Calculated properties

crystal; case; functional; remark; reactive adsorption energy from the gas (negative if exothermic) [eV]
SiH3(NEt2) adsorbed on bare Si(100), with buckled dimers (p(2×2)); coverage 0.85 per nm², reacted: split into SiH3 (on Si) and C4H10N (on Si), 1 Si-N bond opened; r2SCAN+rVV10; "this method missed its lab check; other products may be lower"; -2.64
bis(N,N'-diisopropylacetamidinato)manganese adsorbed on α-cristobalite SiO2(101) with 4.9 single silanols per nm²; coverage 0.61 per nm², reacted: MnC16H36N4 (with H2 from the surface, on O), 2 Mn-N bonds opened; rev-vdW-DF2//r2SCAN+rVV10; "the same calculation in r2SCAN+rVV10 missed its lab check; other products may be lower"; -3.05